Calculated properties

amorphous oxide of In and Ga in the atomic ratio 1:5, In atom (bonded to 6 O; to 5 O without the defect; 3.22 Å from the defect) at interstitial H (charge -1; as H on metal; nearest metals Ga at 1.5 Å, Ga at 2.7 Å, Ga at 2.9 Å, In at 3.2 Å and Ga at 3.3 Å); HSE06 on r2SCAN geometries (remark: such values missed their lab check, which had only other elements; a learned potential made the glass; usually not the lowest form at this charge; includes a lasting rearrangement of the glass); quadrupole coupling C_Q of ¹¹⁵In: -314 MHz